Calculated properties

crystal & symmetry & method & result \\
\hline
BeLuCsSe$_{3}$ & Cmcm, orthorhombic & r2SCAN+rVV10 shifted to the HSE06 gap & refractive index in the long-wavelength limit 2.26; high-frequency dielectric constant ε$_{∞}$ 5.09; RI at 589 nm 2.36; long-wavelength birefringence 0.098; optical anisotropy Δn (589 nm) 0.135; constringence 15 \\
GaCo$_{2}$SrN & Cmcm, orthorhombic & r²SCAN & n(Co 3d) per atom summed over filled states 7.7; occupied Co 3d band centre relative to E$_{F}$ -2.33 eV; n(Ga 4s) per atom summed over filled states 1.4; occupied Ga 4s band centre relative to E$_{F}$ -6.81 eV; n(Ga 4p) per atom summed over filled states 2.6; occupied Ga 4p band centre relative to E$_{F}$ -2.62 eV \\
CaRuGa & P4/nmm & r²SCAN & colour parameter L* 72; color coordinate a* -2; CIELAB yellow-blue coordinate b* 2; colour coordinate C* (CIELAB) 3 \\
Al$_{7}$YN$_{8}$ & Cm, monoclinic & r2SCAN shifted to the HSE06 gap & refractive index at 589 nm for light polarized nearly perpendicular to the ab plane 2.13; refractive index along the b axis at 589 nm 2.13; 589 nm refractive index along an indicatrix axis inclined at 3° to a 2.14 \\
BaRhAuSb2 & P4/nmm & r2SCAN+rVV10 & ω$_{p}$ 4.59 eV; RMS Fermi velocity 6.90 ×10⁵ m/s; product of resistivity and mean free path 16.9 ×10⁻¹⁶ Ω m²; minimum plasma frequency 3.48 eV; maximum Drude plasma frequency 5.06 eV; ρλ product along the best axis 14.2 ×10⁻¹⁶ Ω m² \\
Y3PdPt8 & R3m & r²SCAN & average QTAIM atomic volume of Y 14.3 Å^3; average QTAIM atomic volume of Pd 18.9 Å^3; average QTAIM atomic volume of Pt 19.5 Å^3 \\
U$_{2}$Li$_{3}$KSe$_{6}$ & C2/m, monoclinic & r2SCAN+rVV10 & occupied Se 4p band centre relative to E$_{F}$ -2.67 eV \\
Y2MgPtO6 & P21/c & r²SCAN & mean Bader effective charge Q$_{B}$ of Y 2.25 e; mean Bader effective charge Q$_{B}$ of Mg 1.75 e; mean Bader effective charge Q$_{B}$ of Pt 1.54 e; mean Bader effective charge Q$_{B}$ of O -1.30 e \\
GaLi$_{4}$ & R$\bar{3}$m, rhombohedral & r²SCAN & ε″ (interband, 0.5 eV) 26; ε″ (interband, 0.75 eV) 42; ε″ (interband, 1 eV) 49; ε″ (interband, 1.25 eV) 29; ε″ (interband, 1.5 eV) 14; ε″ (interband, 2 eV) 5.1 \\
Cs2UF6 & P-3m1 & r2SCAN+U & n(F 2p) per atom summed over filled states 5.5; occupied F 2p band center relative to the valence band maximum -4.98 eV \\
GeS & Amm2, orthorhombic & r2SCAN+rVV10 & average QTAIM atomic volume of Ge 18.2 Å^3; average QTAIM atomic volume of S 24.6 Å^3 \\
VSn$_{2}$TlF$_{8}$ & P$\bar{1}$, triclinic & HSE06 & size of the largest magnetic moment inside any vanadium atomic sphere 1.54 μB \\